Relaxed structures from a DFT study of the asymmetric 78° grain boundary (-7 -4 5)/(-8 -1 -5) in θ-CuAl2

They can include metastable forms and reference structures, such as a clean host or a free molecule. Learned potentials proposed many of the starting structures, and made any amorphous part.

A form of the boundary (224 Al and 112 Cu atoms), relaxed in r2SCAN:
336
Lattice="9.7878 0 0.0084 -2.9421 15.0123 -0.0032 0.6551 6.0158 32.9987" pbc="T T T"
Al 6.129 9.998 0.033
Cu 4.934 4.663 0.145
Al 0.69 8.112 0.138
Cu 4.997 14.058 0.437
Al -0.558 10.643 0.456
Al 3.785 8.762 0.576
Al -0.565 13.71 0.614
Al 3.774 11.855 0.718
Cu 8.013 8.415 0.751
Al 2.53 14.379 1.047
Cu 1.254 2.745 1.054
Al 5.484 2.399 1.192
Al 6.866 12.498 1.178
Al 0.038 0.519 1.324
Cu 1.306 12.16 1.338
Al 8.57 3.061 1.604
Cu 4.344 6.484 1.617
Al 8.573 6.128 1.746
Al 3.133 1.191 1.774
Cu 7.368 0.839 1.917
Al 3.145 4.246 1.914
Al 1.884 6.785 2.161
Cu 7.411 10.24 2.218
Al 6.233 4.895 2.317
Al 1.859 9.904 2.356
Cu 0.674 4.563 2.476
Al 6.208 7.986 2.493
Al 4.964 10.565 2.756
Cu 0.716 13.955 2.823
Al -0.485 8.678 2.888
Al 4.976 13.618 2.967
Cu 3.758 8.312 3.078
Al -0.498 11.742 3.098
Cu 6.772 2.628 3.382
Al -1.75 14.286 3.418
Al 2.613 12.439 3.519
Al 1.224 2.321 3.59
Cu 6.846 12.066 3.71
Al 2.624 15.415 3.705
Cu 0.067 6.376 3.926
Al 4.3 2.95 3.972
Al 8.67 1.092 4.145
Al 4.336 6.008 4.114
Al 8.673 4.1 4.217
Cu 0.134 15.744 4.312
Al 7.384 6.639 4.471
Cu 3.17 10.193 4.492
Al 1.842 8.033 4.644
Al 1.97 4.82 4.673
Al 7.386 9.837 4.728
Cu 6.184 4.459 4.832
Al 5.044 8.518 5.244
Al 0.662 10.524 5.182
Cu 6.241 13.88 5.209
Cu -0.591 8.261 5.339
Al 4.986 11.701 5.364
Al 0.673 13.49 5.379
Cu 2.527 2.605 5.817
Al 6.782 2.169 5.9
Al -1.679 12.227 5.935
Al 3.807 14.219 5.859
Cu 2.555 12.016 6.045
Al -1.704 15.356 6.053
Al 0.048 2.864 6.337
Al 0.165 6.059 6.389
Al 1.534 15.92 6.406
Cu 5.552 6.195 6.466
Al 3.062 6.757 6.602
Al 4.586 3.756 6.667
Al 7.644 4.685 6.802
Al 7.282 8.021 6.805
Cu 5.67 15.735 6.784
Al 3.306 9.811 6.92
Al 0.908 8.545 7.206
Cu -1.093 10.052 7.168
Al 6.158 10.474 7.408
Al 2.106 4.354 7.57
Al 6.466 13.358 7.727
Cu 1.956 13.789 7.712
Cu 4.892 8.126 7.923
Al 0.96 11.332 7.905
Al 2.484 1.655 8.118
Al 3.953 12.193 8.108
Al -0.537 13.845 8.091
Cu -0.185 4.472 8.276
Al 8.042 2.459 8.626
Cu 6.054 4.045 8.581
Al 4.216 14.913 8.559
Cu 1.276 6.615 8.656
Al 6.815 6.384 8.75
Cu -2.504 15.484 8.773
Al 4.036 5.866 8.921
Al 2.718 8.625 9.139
Cu 6.934 8.961 9.175
Al -1.493 11.097 9.402
Al 1.66 15.586 9.431
Al 3.957 3.274 9.615
Al -0.456 8.319 9.592
Cu 2.545 11.098 9.834
Cu 5.348 13.108 9.94
Al 0.602 2.724 9.989
Cu 1.978 4.825 10.132
Al 5.065 10.49 10.066
Cu -1.907 13.433 10.219
Cu 2.931 13.525 10.245
Al -0.43 5.688 10.323
Al 0.628 12.792 10.394
Al 5.04 7.73 10.655
Al -0.715 15.616 10.699
Al 6.124 4.9 10.86
Cu 7.452 7.169 10.913
Cu 3.759 15.851 10.855
Al 1.865 7.128 11.237
Al 0.739 10.02 11.221
Al 6.241 15.186 11.18
Al 7.987 2.926 11.386
Cu 3.196 9.348 11.397
Cu 2.477 3.008 11.667
Al 7.429 9.508 11.688
Al 4.988 2.345 11.929
Al 3.742 5.183 11.95
Cu -1.057 11.668 11.861
Al 6.32 12.181 11.9
Al 3.108 11.729 12.268
Al 1.922 14.553 12.289
Cu 8.062 5.269 12.352
Cu 4.408 13.901 12.369
Al 0.74 4.597 12.544
Al -0.465 7.498 12.536
Al -1.179 13.95 12.843
Cu 3.758 7.546 12.876
Al -2.346 16.819 12.922
Al 6.229 6.899 13.111
Al 5.062 9.736 13.052
Cu 0.119 16.149 13.06
Cu -0.523 9.832 13.434
Al 4.372 16.222 13.419
Al 6.165 4.083 13.599
Al 1.953 9.18 13.633
Al 0.788 11.979 13.61
Cu 8.611 3.428 13.782
Cu 4.991 12.095 13.972
Al 3.068 3.516 14.098
Al 1.904 6.382 14.182
Al 7.498 11.448 14.22
Al 6.274 14.27 14.153
Cu 4.354 5.734 14.352
Cu 0.739 14.346 14.527
Al 8.572 5.815 14.75
Al 7.416 8.672 14.747
Al 3.203 13.713 14.69
Al 2.042 16.543 14.766
Cu 0.09 8.013 14.924
Cu 6.259 16.616 15.173
Al 4.31 8.091 15.311
Al 3.144 10.935 15.283
Al -1.058 15.987 15.317
Al 0.712 3.831 15.417
Cu 5.594 10.282 15.478
Cu 4.941 3.918 15.8
Al 0.05 10.377 15.848
Al -1.115 13.202 15.848
Al 7.427 3.264 16.011
Al 6.226 6.116 16.044
Cu 1.337 12.552 16.036
Cu 0.664 6.207 16.401
Al 5.564 12.646 16.393
Al 4.375 15.442 16.414
Al 3.126 5.586 16.59
Al 1.937 8.382 16.611
Cu 6.837 14.822 16.603
Cu 6.164 8.477 16.968
Al 1.274 14.912 16.96
Al 0.074 17.764 16.993
Al 8.616 7.826 17.156
Al 7.451 10.651 17.156
Cu 2.56 17.11 17.204
Cu 1.907 10.746 17.526
Al 6.788 17.197 17.587
Al 8.559 5.041 17.687
Al 4.356 10.093 17.721
Al 3.191 12.937 17.693
Cu 1.242 4.412 17.831
Cu 7.411 13.016 18.08
Al 5.459 4.485 18.238
Al 4.298 7.315 18.314
Al 0.085 12.356 18.257
Al -1.071 15.213 18.254
Cu 6.761 6.682 18.476
Cu 3.146 15.294 18.652
Al 0.003 9.58 18.784
Al 5.596 14.646 18.822
Al 1.226 6.759 18.851
Al 4.432 17.512 18.906
Cu 2.51 8.933 19.032
Cu -1.111 17.6 19.222
Al 6.713 9.049 19.394
Al 5.548 11.848 19.371
Al 1.335 16.945 19.405
Al 3.129 4.806 19.585
Cu 8.024 11.196 19.57
Cu 7.382 4.879 19.944
Al 1.272 14.129 19.893
Al 2.439 11.293 19.952
Al 9.847 4.209 20.082
Cu 3.743 13.482 20.128
Al 8.68 7.078 20.161
Al 7.966 13.53 20.468
Al 6.76 16.431 20.46
Cu 3.093 7.128 20.635
Al 5.578 6.475 20.715
Al 4.393 9.299 20.736
Cu -0.561 15.759 20.652
Al 1.181 8.848 21.104
Cu 8.558 9.36 21.143
Al 3.759 15.845 21.054
Al 2.513 18.684 21.075
Al 0.072 11.52 21.316
Cu 5.023 18.02 21.337
Cu 4.304 11.68 21.607
Al -0.487 18.102 21.618
Al 1.26 5.842 21.824
Al 6.761 11.008 21.783
Al 5.636 13.901 21.767
Cu 3.742 5.177 22.149
Cu 0.049 13.859 22.091
Al 1.377 16.128 22.144
Al 8.215 5.412 22.305
Al 2.46 13.298 22.349
Al 6.873 8.236 22.61
Al 7.931 15.34 22.681
Cu 4.569 7.503 22.759
Cu 9.408 7.595 22.785
Al 2.435 10.538 22.938
Cu 5.523 16.203 22.872
Al 6.899 18.304 23.015
Cu 2.153 7.92 23.064
Cu 4.955 9.93 23.17
Al 7.956 12.709 23.412
Al 3.543 17.754 23.389
Al 5.841 5.443 23.573
Al 8.994 9.931 23.602
Cu 0.567 12.067 23.829
Al 4.783 12.403 23.865
Al 3.465 15.162 24.083
Cu 10.005 5.544 24.231
Cu 6.225 14.413 24.348
Al 0.686 14.644 24.254
Al 3.285 6.115 24.445
Cu 1.446 16.983 24.423
Al -0.541 18.569 24.378
Cu 7.686 16.556 24.728
Al 8.037 7.183 24.913
Al 3.548 8.835 24.896
Al 5.016 19.373 24.886
Al 6.54 9.696 25.099
Cu 2.608 12.902 25.081
Cu 5.545 7.24 25.292
Al 1.034 7.67 25.277
Al 5.394 16.674 25.434
Al 1.343 10.554 25.596
Cu 8.594 10.976 25.836
Al 6.593 12.483 25.798
Al 4.195 11.217 26.084
Cu 1.831 5.293 26.22
Al 0.219 13.007 26.199
Al -0.144 16.344 26.202
Al 2.915 17.272 26.337
Al 4.439 14.271 26.402
Cu 1.949 14.833 26.538
Al 5.967 5.108 26.598
Al 7.336 14.969 26.615
Al 7.453 18.164 26.667
Al 9.205 5.672 26.951
Cu 4.945 9.012 26.959
Al 3.694 6.809 27.145
Al 9.18 8.801 27.069
Al 0.719 18.86 27.104
Cu 4.974 18.423 27.187
Al 6.828 7.538 27.625
Al 2.515 9.327 27.64
Cu 8.091 12.767 27.665
Cu 1.26 7.148 27.795
Al 6.838 10.504 27.822
Al 2.457 12.51 27.76
Cu 1.316 16.569 28.172
Al 0.115 11.191 28.276
Al 5.531 16.208 28.331
Al 5.659 12.995 28.36
Cu 4.331 10.835 28.512
Al 0.117 14.389 28.533
Cu 7.367 5.284 28.692
Al -1.173 16.928 28.787
Al 3.165 15.02 28.89
Al -1.169 19.936 28.859
Al 3.2 18.078 29.032
Cu 7.434 14.652 29.078
Al 4.877 5.613 29.299
Cu 0.655 8.962 29.294
Al 6.277 18.707 29.414
Al 4.888 8.589 29.485
Al 9.251 6.742 29.586
Cu 0.729 18.4 29.622
Al 7.999 9.286 29.906
Cu 3.743 12.717 29.926
Al 2.525 7.41 30.037
Al 7.986 12.35 30.116
Cu 6.785 7.073 30.181
Al 2.536 10.463 30.248
Al 1.292 13.042 30.511
Cu 6.827 16.465 30.528
Al 5.642 11.124 30.648
Al 1.268 16.133 30.687
Cu 0.09 10.788 30.786
Al 5.617 14.243 30.843
Al 4.356 16.782 31.09
Cu 0.133 20.189 31.087
Al 4.368 19.837 31.23
Al -1.072 14.9 31.258
Cu 3.156 14.544 31.387
Al -1.07 17.967 31.4
Cu 6.194 8.868 31.666
Al 7.463 20.509 31.679
Al 0.635 8.53 31.826
Al 2.017 18.63 31.812
Al 4.971 6.649 31.957
Cu 6.247 18.283 31.95
Al 3.726 9.173 32.286
Cu -0.513 12.613 32.253
Al 8.066 7.318 32.39
Al 3.716 12.266 32.428
Al 8.059 10.385 32.547
Cu 2.503 6.971 32.567
Al 6.81 12.916 32.866
Cu 2.567 16.365 32.859
Al 1.372 11.03 32.971
